Within r2SCAN shifted to the HSE06 gap, Na2ZnAsH (P21/m) is found to have a calculated absorption onset relative to the band gap of 0.25 eV, an optical absorption edge at 10 μm⁻¹ (direct transitions only) of 2.95 eV, an α at 589 nm (direct transitions only) of 0.23 per μm and an ideal solar cell efficiency η (thickness L = 0.5 μm, direct absorption) of 16.5 %.